Simulation summary

When substitutional N on an O site near the amorphous HfO2/amorphous InGaZn4O7 interface (distance to interface 2 = 0.7 Å, in a-HfO2, Hf coordination number 3) is calculated with DFT-HSE06 (remark: one site in one model; one charge is only metastable; the defect moves or rebonds away from this site; includes a wider rearrangement of the stack; not converged with the cell's size; its depth differs with its charge; this method missed its lab check), the Et − Ev (+4/+3), a-InGaZn4O7 is 2.83 eV, the E_CBM(a-InGaZn4O7) − ε(+4/+3) is -0.36 eV, the Et − Ev (+4/+3), a-HfO2 is 2.83 eV and the E_CBM(a-HfO2) − ε(+4/+3) is 2.72 eV.